First-principles data

According to G0W0 from r²SCAN, Zn3In2As2Se2S (Imm2) (start: r²SCAN, carriers: electrons) has a G₀W₀ conduction-band effective mass in the light-mass direction of 0.10 m0, a largest principal electron effective mass (G₀W₀) of 0.11 m0, a G0W0 electron density-of-states effective mass of 0.10 m0, an assured electron DOS mass mde from one-shot GW of 0.10 m0, a G0W0 Fermi surface complexity factor for electrons of 0.9 and an assured Fermi surface complexity factor for electrons from G0W0 of 0.9.
At the GGA-PBEsol level, LiPd3H4 (Pbam) shows a calculated density of 8.15 g/cm³, a ΔE vs. competing phases of 19 meV per atom and an electronic density of states at the Fermi level N(EF) of 0.17 per eV per atom.
According to Boltzmann equation in r²SCAN+rVV10, VSi₂N₄ (P6₃/mmc, #194) (temperature: 300) (remark: without scattering by spins) has an average lattice thermal conductivity at room temperature from the Boltzmann transport equation with r2SCAN of 129.44 W/(m K), a minimum over directions of the lattice thermal conductivity (LTC) at room temperature using r²SCAN with a dispersion correction of 9.60 W/(m K) and a ratio of κL in the most conductive direction to that in the least conductive at room temperature (Boltzmann transport, r²SCAN) of 19.72.
According to r²SCAN+U, VO₅As (Cc, #9) has a shear modulus of elasticity of 37 GPa and a Young's modulus of 90 GPa.
According to HSE, SrHfB₂O₆ (R3̄, #148) has a theoretical energy band gap of 7.09 eV.
According to r²SCAN with spin-orbit coupling, Sn9W4Se4S19 (P3) has a r2SCAN spin splitting at the valence band maximum of 421 meV, a r²SCAN spin-splitting energy ΔE at the CBM of 0.000 meV, a CBM k-linear spin-splitting strength (r2SCAN+SOC) of 0.04 eV Å, a Rashba contribution to the spin texture at the conduction band edge (r2SCAN) of 0.00 % and a valley splitting Δv of the valence band edge at the r²SCAN level of 421 meV.
According to r²SCAN+U, the (01-15) surface of FeAl3O6 (R3) has a surface formation energy of 1.94 J m⁻².
According to r²SCAN with the coupling to phonons, AuRa (Pnma, #62) has a r2SCAN Sommerfeld coefficient of 2.98 mJ/(mol K²).
According to r²SCAN+U, SnTiTl₄O₆ (P1̄, #2) has a magnetization M of 0.00 μ_B/atom.
According to r²SCAN+rVV10, the PdTl₂Se₂ (021) surface (Cmc2₁, #36) has a surface formation energy of 0.36 J m⁻².
At the r²SCAN+rVV10 level, AlGaAgNaO₄ (Pc, #7) shows a m*_DOS,e of 0.38 m0, a hole DOS mass of 2.71 m0, a closest approach in energy of the next band to the lowest conduction band in the vicinity of the CBM of 3.65 eV, a minimum directional electron effective mass of 0.36 m0, an effective electron mass mn* in the direction of largest mass of 0.42 m0 and a splitting between the spin-up and spin-down conduction band minima of 0.00 eV.
At the r²SCAN+U level, CuBaAs₂O₇ (P2₁/c, #14) shows a maximum local magnetic moment of 0.73 Bohr magnetons, a magnetization of 0.00 T and an energy change from FM to the most stable non-FM ordering of -2 meV per magnetic atom.
At the r²SCAN+rVV10 level, BF₆P (P1, #1) shows a formation energy per atom of -2.75 eV/atom.
At the r²SCAN+rVV10 level, GaIn₃SeS₃ (Pm, #6) shows a formation energy per atom of -0.67 eV/atom.
At the r²SCAN+rVV10 level, CuGd₂CsS₄ (Cmcm, #63) shows a shear modulus of elasticity of 34 GPa and a Young's modulus of 85 GPa.
According to Boltzmann equation in r²SCAN, ThCeO₄ (R3̄m, #166) (temperature: 300) has an average lattice thermal conductivity at room temperature from the Boltzmann transport equation with r2SCAN of 9.64 W/(m K), a κ_lat along the lowest-conductivity axis (T = 300 K, r²SCAN) of 9.40 W/(m K), a ratio of κL in the most conductive direction to that in the least conductive at room temperature (Boltzmann transport, r²SCAN) of 1.05, an average frequency-normalised phonon linewidth at room temperature (Boltzmann transport, r2SCAN) of 2.33 % and a fractional contribution of intermode tunnelling to κph at room temperature from the phonon Boltzmann equation in r2SCAN of 5.30 %.
In the lab, CaO (cubic, Fm-3m) shows a formation enthalpy of -635.1 kJ/mol (298 K). According to HSE, CaO (Cmmm, #65) has a formation energy per atom of -2.87 eV/atom.
At the r²SCAN level, Al₄Sc₃Se (P4/mmm, #123) shows a shear modulus of elasticity of 52 GPa and a Young's modulus of 128 GPa.
According to r²SCAN+rVV10, Li6Cu2ZnGe3 (Imm2) has a bulk modulus B0 of 66 GPa.
At the r²SCAN level, TcV₂C (R3̄m, #166) shows a formation energy per atom of -0.42 eV/atom.
According to Boltzmann equation in PET-OMat, on a structure that the potential relaxed and DFT didn't, SrLaCeN3 (P3m1) (temperature: 300) has a κC/(κP + κC) at room temperature (phonon BTE, ML potential) of 8.63 %, a relative contribution of four-phonon processes to the scattering of heat-carrying modes at room temperature, from the Boltzmann transport equation with a machine-learned potential of 9.8 %, a MFP below which phonons contribute 50% of κ_lat at room temperature (ML potential, BTE) of 9.7 nm, a κL along a at room temperature (MLIP, BTE) of 4.62 W/(m K), a MLIP-BTE κl ∥ b at room temperature of 4.62 W/(m K) and a κL along c at room temperature (MLIP-BTE) of 2.78 W/(m K).
When CdSiO3 (P21/c) is measured, the density is 5.1 g/cm³. At the r²SCAN level, CdSiO₃ (I4₁/a, #88) shows a calculated density of 5.77 g/cm³, a ΔE vs. competing phases of 77 meV per atom and a cohesion energy of 5.14 eV/atom.
At the HSE level, WZnN₂ (P6̄m2, #187) (spin-restricted) shows a theoretical energy band gap of 0.00 eV.
According to r²SCAN, the Cd₂Mg₂SeS₃ (112̄0) surface (R3m, #160) has a surface formation energy of 0.50 J m⁻².
At the linear response in r²SCAN level, Ir3Si2 (P-3m1) shows an electron-phonon coupling constant λ of 0.17.
At the r²SCAN level, Cu₂Ti₃O (P4₁32, #213) shows an average volume per atom of 12.6 Å3/atom.
According to r²SCAN, Sc₄Ag₃La₃Ge₆O₂₄ (I4₁22, #98) has a shear modulus of elasticity of 54 GPa and a Young's modulus of 141 GPa.
At the r²SCAN+rVV10 level, In₆Te₅ (R3̄m, #166) shows a bulk modulus B0 of 31 GPa.
According to r²SCAN+rVV10, Te5S (C2) (temperature: 300) has a κL along c at room temperature (r2SCAN-BTE) of 1.81 W/(m K).
At the HSE level, Ag₂SiTe₃ (Cc, #9) shows a theoretical energy band gap of 1.00 eV.
At the r²SCAN level, InZnLiP₂ (P4̄m2, #115) (temperature: 300) shows a κL along c at room temperature (r2SCAN-BTE) of 6.86 W/(m K).
At the HSE level, OF₂ (Aea2, #41) shows a theoretical smallest direct gap of 5.48 eV.